crystal & case & theory & remark & shortest F(adsorbate)-Hf(surface) bond length [Å] & shortest W(adsorbate)-O(surface) bond length [Å] & minimum H-bond length, surface O-H···F (H···acceptor distance) [Å] & largest Δd(W-F) on adsorption [Å] \\
\hline
WF6 adsorbed on amorphous HfO2 with 6.7 OH per nm² & coverage 0.84 per nm², intact & r2SCAN+rVV10 & partly dissociated, with a bond stretched by over 18%; one small patch, and a learned potential made the glass; a bond of the surface opens & 2.13 & 1.76 & 1.58 & 0.342 \\